Calculated properties

| crystal | theory | remark | result |
|---|---|---|---|
| one Pd atom on free-standing monolayer 1H-MoSe2 with a vacancy of one Mo and three of its Se neighbours (cut from the upper face) | HSE06+rVV10 on r2SCAN+rVV10 geometries | not checked against measurements; leaving the opening costs more | through-layer migration barrier for an atom landing on the upper face, relative to its landing site 0.55 eV |
| W adatom on free-standing single-layer 1H-MoS2 under 6% biaxial tensile strain, with one S vacancy in the top face and one in the bottom face as close as possible | RPBE on r2SCAN+rVV10 geometries | not checked against measurements | cross-layer diffusion barrier starting at the landing site 1.33 eV |
| one Sn adatom on unsupported graphene with a tri-vacancy | HSE06+rVV10 on r2SCAN+rVV10 geometries | not checked against measurements; leaving the opening costs more | cross-layer diffusion barrier starting at the landing site 0.61 eV |
| Ta adatom on free-standing 1L 1H-MoS2 with a MoS6 nanopore (one Mo and all six S bonded to it absent) | r2SCAN+rVV10 | not checked against measurements; the empty opening is metastable; leaving the opening costs more | cross-layer diffusion barrier starting at the landing site 0.89 eV |
| one tantalum atom on an unsupported, defect-free monolayer of 1H-TaS2 | rev-vdW-DF2 | not checked against measurements | cross-layer diffusion barrier starting at the landing site 2.69 eV |
| lone silver atom on a free-standing one-layer GaSe membrane with one missing Se atom in the top face | HSE06+rVV10 on r2SCAN+rVV10 geometries | not checked against measurements; from below, a trap on the path costs more to leave | through-layer migration barrier for an atom landing on the upper face, relative to its landing site 1.77 eV; activation energy for passing through the sheet from below, starting from the landing site 0.70 eV |
| one Rh atom on free-standing monolayer h-BN with a divacancy | r2SCAN+rVV10 | not checked against measurements; leaving the opening costs more | cross-layer diffusion barrier starting at the landing site 0.71 eV |
| Ti (single atom) / free-standing pristine 1L 1T-PtSe2 | r2SCAN+rVV10 | not checked against measurements; may not be converged; a trap on the path costs more to leave | cross-layer diffusion barrier starting at the landing site 0.14 eV |
| single Ag atom on freestanding h-BN monolayer with a 21.8° tilt grain boundary of pentagon-heptagon (5-7) pairs containing B-B bonds | HSE06+rVV10 on r2SCAN+rVV10 geometries | not checked against measurements | through-layer migration barrier for an atom landing on the upper face, relative to its landing site 5.85 eV; activation energy for passing through the sheet from below, starting from the landing site 5.63 eV |
| one Nb atom on suspended single-layer 1H-WS2 with two vertically aligned S vacancies, one per face | rev-vdW-DF2 on r2SCAN+rVV10 geometries | not checked against measurements | cross-layer diffusion barrier starting at the landing site 4.15 eV |
| one Mo atom on free-standing monolayer 1T-SnS2 with two S vacancies, one in each face and as close as they can be | HSE06+rVV10 on r2SCAN+rVV10 geometries | not checked against measurements | cross-layer diffusion barrier starting at the landing site 2.09 eV |
| single Mn atom on freestanding monolayer 1H-MoSe2 with an O_Se substitutional defect in the upper face | RPBE on r2SCAN+rVV10 geometries | not checked against measurements; assumes that the spin changes freely | through-layer migration barrier for an atom landing on the upper face, relative to its landing site 1.90 eV; activation energy for passing through the sheet from below, starting from the landing site 1.38 eV |
| one Sb atom on substrate-free monolayer 1H-WS2 with a W-centred vacancy including three of its first-shell S atoms (cut from the top face) | rev-vdW-DF2 on r2SCAN+rVV10 geometries | not checked against measurements; leaving the opening costs more | through-layer migration barrier for an atom landing on the upper face, relative to its landing site 1.40 eV; activation energy for passing through the sheet from below, starting from the landing site 1.29 eV |
| pristine monolayer hexagonal BN (h-BN), free-standing, with a single ruthenium atom on it | HSE06+rVV10 on r2SCAN+rVV10 geometries | not checked against measurements; the top is a crossing of two electronic states | cross-layer diffusion barrier starting at the landing site 6.03 eV |
| one Ru atom on free-standing monolayer 1H-WS2 with one S vacancy in the upper face | r2SCAN+rVV10 | not checked against measurements | through-layer migration barrier for an atom landing on the upper face, relative to its landing site 5.05 eV; activation energy for passing through the sheet from below, starting from the landing site 2.77 eV |
| one Ga atom on suspended single-layer 1H-MoSe2 with two vertically aligned Se vacancies, one per face | r2SCAN+rVV10 | not checked against measurements | cross-layer diffusion barrier starting at the landing site 2.01 eV |
| single Mn atom on freestanding h-BN monolayer with a 21.8° tilt grain boundary of pentagon-heptagon (5-7) pairs containing N-N bonds | RPBE on r2SCAN+rVV10 geometries | not checked against measurements; a trap on the path costs more to leave; from below, a trap on the path costs more to leave | through-layer migration barrier for an atom landing on the upper face, relative to its landing site 1.07 eV; activation energy for passing through the sheet from below, starting from the landing site 1.12 eV |
| single Cr atom on freestanding graphene with a divacancy reconstructed into three pentagons and three heptagons | rev-vdW-DF2 on r2SCAN+rVV10 geometries | not checked against measurements; assumes that the spin changes freely | cross-layer diffusion barrier starting at the landing site 2.82 eV |
| single Ru atom on freestanding graphene with a divacancy reconstructed into three pentagons and three heptagons | RPBE on r2SCAN+rVV10 geometries | not checked against measurements | cross-layer diffusion barrier starting at the landing site 3.31 eV |
| lone Bi atom on free-standing graphene with a six-atom hole made by deleting a single ring | r2SCAN+rVV10 | not checked against measurements; the top is a crossing of two electronic states; assumes that the spin changes freely; leaving the opening costs more | cross-layer diffusion barrier starting at the landing site 0.18 eV |
| Ir (single atom) / free-standing pristine 1L 1T-PtSe2 | RPBE on r2SCAN+rVV10 geometries | not checked against measurements; may not be converged; a trap on the path costs more to leave | cross-layer diffusion barrier starting at the landing site 0.92 eV |
| single Ga atom on freestanding monolayer 1H-MoS2 with an O_S substitutional defect in the upper face | HSE06+rVV10 on r2SCAN+rVV10 geometries | not checked against measurements | through-layer migration barrier for an atom landing on the upper face, relative to its landing site 5.17 eV; activation energy for passing through the sheet from below, starting from the landing site 4.72 eV |
| one Cu atom on free-standing monolayer 1H-MoS2 with one S vacancy in the upper face | r2SCAN+rVV10 | not checked against measurements | through-layer migration barrier for an atom landing on the upper face, relative to its landing site 4.88 eV; activation energy for passing through the sheet from below, starting from the landing site 3.93 eV |
| Cs (single atom) / free-standing pristine 1L 1T-ZrS2 | HSE06+rVV10 on r2SCAN+rVV10 geometries | not checked against measurements; may not be converged | cross-layer diffusion barrier starting at the landing site 7.81 eV |